{"compound": "TiAlN2", "space_group": "I41/amd", "system": "I trapped at a vacancy of Al, I next to 6 N and 1 Ti, one Ti atom moved from its own site to a site of Al", "method": "DFT (r2SCAN)", "lowest of the three local vibrational mode energies of I (host atoms fixed) [meV]": 20, "energy quantum of the second-highest of the three localised iodine vibrations with the host held fixed [meV]": 27, "ħω_max of the three I modes (fixed host) [meV]": 29}